At the r²SCAN level, TaNbN2 in Pmm2 (remark: doubtful: it includes the strain energy of another functional's geometry) shows an energy of formation of -1.30 eV per atom.

According to r²SCAN, CuPt-ordered Ga$_{2}$PAs in R3m, No. 160 (remark: doubtful: it includes the strain energy of another functional's geometry) has an energy of formation of -0.48 eV per atom.

According to PBE, a neutral Li interstitial ($\mathrm{Li_{i}}$) in tetragonal Li$_{4}$RhH$_{4}$ (lithium rhodium hydride) in I4/m, No. 87 (36-atom cell, from the pure elements) (remark: doubtful: it includes the strain energy of another functional's geometry) has a defect formation energy of 1.58 eV.

According to LDA, an isolated sheet of rhombohedral ScSbSe$_{2}$Te in R3m, No. 160 (1 layer) (remark: doubtful) has an electron affinity of 4.20 eV.

According to PET-MAD-S 1.6 (machine-learned potential), a (11-20) slab of hexagonal AgAl$_{3}$ intermetallic in P-6m2, No. 187 (13.0 Å film) has a surface energy of 1.04 J/m².

According to HSEsol, monoclinic MoCr$_{3}$O$_{8}$ (molybdenum chromium oxide) in Pm, No. 6 has a largest spin moment on one atom of 2.307 μB.

According to PET-OMat-S (machine-learned potential), orthorhombic WTa intermetallic in Ama2, No. 40 has a volume of 17.5 Å³ per atom.

At the PBEsol level, the (11-20) surface of InGaSbAs in R3m (8.6 Å film) shows an ionization potential of 4.74 eV.

At the PBE level, orthorhombic NiAuSn$_{8}$ intermetallic in C222, No. 21 shows a density of states within about 0.2 eV of the Fermi level of 0.424 states/eV per atom.

According to r2SCAN+D3(BJ), a neutral As vacancy (site 2 of 4) in Ga5AlP2As4 in Pm (24-atom cell, from the pure elements) (remark: doubtful: it includes the strain energy of another functional's geometry) has a defect formation energy of 3.64 eV.

At the PBEsol level, rhombohedral TiNi$_{3}$ZnSiO$_{8}$ in R3m, No. 160 shows a volume of 9.8 Å³ per atom.

According to PBEsol, a neutral Al monovacancy ($\mathrm{V_{Al}}$) in orthorhombic Cu$_{6}$AlSn intermetallic in Pmm2, No. 25 (32-atom cell) has a mean outward shift of the defect site's first shell of neighbours of -0.012 Å and a largest shift of a host atom of 0.028 Å.

According to r²SCAN, a Sn dopant on an Al site ($\mathrm{Sn_{Al}}$) in wurtzite aluminum arsenide in P6$_{3}$mc, No. 186 (1 in 24) (remark: doubtful: it includes the strain energy of another functional's geometry) has a substitution energy of 2.13 eV.

According to PBEsol, a (010) slab of monoclinic KO$_{3}$Cl (5.6 Å film) has an ionization potential of 6.92 eV.

According to RPBE, trigonal Cu$_{2}$Al$_{3}$ intermetallic in P-3m1, No. 164 has a density of states within about 0.4 eV of the Fermi level of 0.292 states/eV per atom.

According to SCAN, orthorhombic Sn$_{2}$Rb$_{2}$Cl$_{5}$Br in Cmmm, No. 65 has a hole mass (harmonic mean over directions) of 0.092 m_e.